First-principles data

## MgZnO2 (space group P63mc), neutral Zn vacancy, 32-atom cell
r2SCAN meta-GGA results
net spin moment of the cell: 2 μB
largest spin moment on one atom: 0.488 μB

## Pb4S2SeTe (space group R-3m), bismuth on the lead site (BiPb) (next to 3 S and 3 Se), 1 out of 16
r2SCAN meta-GGA results
lattice constant a: 4.366 Å
lattice constant c: 42.50 Å
mean distance from the doped site to its 6 nearest neighbours: 2.944 Å
change in volume per atom: -0.064 %

## InGa3Al2N6 (space group Pmm2), carbon on the nitrogen site (CN) (site 2 of 4), 1 out of 12
HSE06 hybrid DFT results
remark: doubtful: the moment doesn't fit the electron count, so bands are partly filled on this k-mesh
calculated widest gap near the Fermi level: 1.879 eV
calculated gap between filled and empty levels: 0.000 eV
net spin moment of the cell: 0.778 μB
largest spin moment on one atom: 0.218 μB

## NiSn3 (space group P63/m)
rVV10 results
density of states within about 0.2 eV of the Fermi level: 0.382 states/eV per atom

## InSiTe3 (space group P-31m)
r2SCAN+D3(BJ) results
lattice constant a: 7.072 Å
lattice constant c: 7.234 Å

## geikielite (MgTiO3), palladium on the titanium site (PdTi), 1 out of 8
BLYP results
remark: doubtful: it includes the strain energy of another functional's geometry
substitution energy: 8.96 eV

## Ti5VRh6 (space group Immm)
HSE06 hybrid DFT results
density of states within about 0.4 eV of the Fermi level: 0.457 states/eV per atom

## Sc2HfRu3 (space group P-3m1), neutral ruthenium vacancy (VRu) (next to 4 Hf and 4 Sc), relative to the pure elements, supercell of 36 atoms
r2SCAN meta-GGA results
formation energy: 2.22 eV

## Nb8CN4 (space group P4/mmm), phosphorus on the nitrogen site (PN), doped with 25% phosphorus
DFT (PBEsol) results
density of states within about 0.4 eV of the Fermi level: 0.668 states/eV per atom

## Hf2Si (space group I4/mcm), niobium on the hafnium site (NbHf), 1 out of 16
DFT (PBEsol) results
density of states within about 0.4 eV of the Fermi level: 0.447 states/eV per atom

## Mg2TiSiN4 (space group Pmn21), neutral copper interstitial (Cu(i)), relative to the pure elements, supercell of 32 atoms
HSE06 hybrid DFT results
remark: doubtful: it includes the strain energy of another functional's geometry
formation energy: 4.98 eV

## HfNiP (space group P-6m2), copper on the nickel site (CuNi), 1 out of 12
MS1 results
remark: doubtful: it includes the strain energy of another functional's geometry
substitution energy: 0.89 eV

## MgSnZn2O4 (space group Cm)
HLE16 results
calculated widest gap near the Fermi level: 2.447 eV
calculated gap between filled and empty levels: 2.447 eV

## TaNbSi2P2 (space group P4mm)
SCAN results
density of states within about 0.4 eV of the Fermi level: 0.210 states/eV per atom

## MnGa4 (space group Im-3m), platinum on the manganese site (PtMn), 1 out of 8
MACE-MPA-0 (machine-learned potential) results
substitution energy: -0.03 eV

## GaVO4 (space group C2/m)
r2SCAN+D3(BJ)-ATM results
hole mass (harmonic mean over directions): 2.051 m_e

## YAl, (001) thin film, approximately 11 Å thick, with In on the outermost Al sites
DFT-LDA results
work function: 3.83 eV

## YNi4Ga6 (space group P-6m2), neutral Ni-on-Ga antisite (12-fold site), 33-atom cell, from the pure elements
DFT (PBEsol) results
formation energy: 0.64 eV

## V2Pd2AgAu (space group C2)
WC results
density of states within about 0.4 eV of the Fermi level: 0.834 states/eV per atom

## MgZn3S3Se(11-20) (space group P3m1), 7.8 Å thick film
HSE06 hybrid DFT results
surface energy: 0.44 J/m2

## Hf4GaC2Se (space group P-6m2), neutral Hf vacancy (site 1 of 2), 32-atom cell
GAM results
density of states within about 0.4 eV of the Fermi level: 0.306 states/eV per atom

## Mg2GeSiN4 (space group Pmn21), bismuth on the silicon site (BiSi), 1 out of 4
PBEsol+U results
calculated widest gap near the Fermi level: 1.219 eV
calculated gap between filled and empty levels: 0.000 eV

## rock-salt CeO(001), 14.8 Å thick film
r2SCAN meta-GGA results
calculated band gap: 0.00 eV

## MgLa2Zn3Al4 (space group C222)
DFT (PBEsol) results
density of states within about 0.4 eV of the Fermi level: 0.341 states/eV per atom

## Ba5Sr2Ca5 (space group C2/m), lanthanum on the strontium site (LaSr), 1 out of 6
HSE06 hybrid DFT results
density of states within about 0.4 eV of the Fermi level: 1.241 states/eV per atom

## Sn5SSe4 (space group I4/mmm), (001) surface, 14.8 Å film
r2SCAN meta-GGA results
ionization energy: 3.95 eV

## La3Ir7Rh2 (space group C2/m), palladium on the rhodium site (PdRh), 1 out of 6
DFT (PBEsol) results
density of states within about 0.4 eV of the Fermi level: 0.871 states/eV per atom

## TiMo7 (space group P4/mmm), neutral Mo-on-Ti antisite, 32-atom cell, Ti-rich
DFT (PBEsol) results
formation energy: 0.66 eV

## SiAsS, neutral As vacancy in a sheet, 36-atom cell, from the pure elements
r2SCAN meta-GGA results
formation energy: 1.98 eV

## RbCrC2O6 (space group R-3), neutral chromium vacancy (VCr), 40 atoms/cell
DFT-LDA results
net spin moment of the cell: 6 μB
largest spin moment on one atom: 2.336 μB

## half-Heusler LiMgAs
PET-OMAD-S (machine-learned potential) results
bulk modulus: 51 GPa

## Y5P4S (space group I4/m)
SevenNet-0 (machine-learned potential) results
volume: 22.6 Å³/atom